## HfZrO4 (Pc, monoclinic), F_O–Al_Zr center, polar orthorhombic, layer-by-layer Hf/Zr ordering on (001), defect charge -1, total spin 1/2, O site (nearest neighbors: 1 Hf + 2 Zr, avg. 2.11 Å), defect point group ≈ C1
HSE06 results
net spin magnetization summed over all Al sites: 0.00 electrons
net spin magnetization summed over all F sites: 0.05 electrons
net spin magnetization summed over all Hf sites: 0.15 electrons
net spin magnetization summed over all O sites: 0.27 electrons
net spin magnetization summed over all Zr sites: 0.53 electrons

## alpha-Al2O3 (R-3c, rhombohedral), Y_Al–C_O center, q = +3, S = 1/2, approximately C1 symmetry
r2SCAN on HSE06 geometries results
net spin magnetization summed over all Al sites: 0.07 electrons
net spin magnetization summed over all C sites: 0.62 electrons
net spin magnetization summed over all O sites: 0.28 electrons
net spin magnetization summed over all Y sites: 0.04 electrons

## C (Fd-3m), Al on C's site next to a vacancy of C, charge 0, spin 1/2, about Cs symmetry
HSE06 results
net spin magnetization summed over all Al sites: 0.02 electrons
net spin magnetization summed over all C sites: 0.98 electrons

## wurtzite AlN (P63mc), Ca on Al's site next to O on N's site, charge +1, spin 1/2, about C1 symmetry
PBEsol on HSE06 geometries results
net spin magnetization summed over all Al sites: 0.02 electrons
net spin magnetization summed over all Ca sites: 0.05 electrons
net spin magnetization summed over all N sites: 0.94 electrons
net spin magnetization summed over all O sites: 0.00 electrons